Pca21-phase Hf0.5Zr0.5O2 doped with 12.5% Gd and 6.25% Ti (cation-site basis) and containing 3.12% compensating O vacancies (O-site basis) (stress-free, one quasi-random Hf13Zr13Gd4Ti2O62 cell, single domain, axis 1 the long one and 3 along the polarization as counted from fluorite) was studied in r²SCAN (remark: not checked against measurements; the polar phase is strongly distorted), where its piezo coefficient d33 equals -0.9 pm/V, its piezo coefficient d31 equals -1.8 pm/V, its piezo coefficient d32 equals -0.7 pm/V, its piezo coefficient d15 equals 0.2 pm/V, its piezo coefficient d24 equals 10.0 pm/V and its substrate-clamped piezoelectric response d33,f along c equals -1.66 pm/V. polar orthorhombic (Pca2_1) Hf0.5Zr0.5O2, Sc on 6.25% of cation sites, compensating O vacancies on 1.56% of O sites, uncompensated O vacancies on 1.56% of O sites (stress-free, one quasi-random Hf15Zr15Sc2O62 cell, single domain, axis 1 the long one and 3 along the polarization as counted from fluorite) was studied in r²SCAN (remark: not checked against measurements), where its piezo coefficient d33 equals -2.0 pm/V, its piezo coefficient d31 equals -3.2 pm/V, its piezo coefficient d32 equals -2.1 pm/V, its piezo coefficient d15 equals -3.3 pm/V, its piezo coefficient d24 equals 7.2 pm/V and its substrate-clamped piezoelectric response d33,f along c equals -3.56 pm/V. Within r²SCAN, Tb-doped polar orthorhombic HfO2 (Pca2₁) with Tb on 12.5% of cation sites and charge-compensating vacancies on 3.12% of O sites (stress-free, one quasi-random Hf28Tb4O62 cell, single domain, axis 1 the long one and 3 along the polarization as counted from fluorite) (remark: not checked against measurements) is found to have a piezo coefficient d33 of -0.9 pm/V, a piezo coefficient d31 of -0.3 pm/V, a piezo coefficient d32 of -2.4 pm/V, a piezo coefficient d15 of 1.4 pm/V, a piezo coefficient d24 of 8.0 pm/V and a substrate-clamped piezoelectric response d33,f along c of -1.79 pm/V. Within r2SCAN+rVV10, Pca21-phase ZrO2 doped with 6.25% Y and 6.25% Gd (cation-site basis) and containing 3.12% compensating O vacancies (O-site basis) (stress-free, one quasi-random Zr28Y2Gd2O62 cell, single domain, axis 1 the long one and 3 along the polarization as counted from fluorite) (remark: not checked against measurements; a more distorted form of the stress-free polar phase is lower) is found to have a piezo coefficient d33 of -2.1 pm/V, a piezo coefficient d31 of 1.8 pm/V, a piezo coefficient d32 of -3.3 pm/V, a piezo coefficient d15 of 0.6 pm/V, a piezo coefficient d24 of 11.7 pm/V and a substrate-clamped piezoelectric response d33,f along c of -2.64 pm/V.